| compound | system | method | remark | isotropic ⁸⁹Y hyperfine coupling a [MHz] | axial ⁸⁹Y hyperfine coupling b (A∥ = a + 2b) [MHz] |
|---|---|---|---|---|---|
| bixbyite yttrium(III) oxide | N at the O position neighboring N at the O position, charge +2, spin 1, about C2 symmetry, nucleus: Y with 5 O at 2.17 to 2.28 Å and 1 N at 2.56 Å, 2.56 Å from the atom with the most spin, mean of 4 alike | r2SCAN on HSE06 geometries | the isotropic part lacks core polarization | -10.1 | -1.44 |